First-principles data

formula & case & method & remark & result \\
\hline
Ru(acac)(CO)2 adsorbed on Ru/Si-terminated CsCl-type RuSi(110) & acac: acetylacetonate & rev-vdW-DF2 & this method missed its lab check & formation energy (against Ru(s), CH4(g), H2O(g) and H2(g)) 7.22 eV \\
inward diffusion of H at the Si-terminated tetragonal WSi2(112) surface & 1.2 H atoms/nm², from its most stable site on the surface to that up to 2.15 Å deep, no tunneling & rev-vdW-DF2 + harmonic transition-state theory & not checked against measurements & log10 of the rate constant in s⁻¹ (200 °C) -5.6; log10 of the rate constant in s⁻¹ (300 °C) -2.3; log10 of the rate constant in s⁻¹ (400 °C) 0.0 \\
amorphous WO$_3$ with 4.1 OH/nm² (model of the native oxide on W) & reaction OH* + aniline → NHPh* + H2O, 1.46 nm² of surface per supercell & HSE06-D3(BJ)//r2SCAN+rVV10 & not checked against measurements; one patch of a glass that a learned potential made & reaction energy (from the separated reactants to the separated products) -0.20 eV; reaction energy (from the separated reactants to the separated products, with the surface annealed) -0.12 eV \\
(2×1) reconstruction of clean Si(001) & band of the symmetric Ge-H stretch of GeH2 bonded to Ge (one mode per cell) at the reacting site after the step Ge2H6(g) → Ge2H5* + H* (at neighbouring atoms of two dimers in one row (bare Si and bare Si)), computational cell 2.4 nm² in area & rev-vdW-DF2 & not checked against measurements; the product may have lower forms & infrared intensity (per cell, field normal to the surface) 21 km/mol \\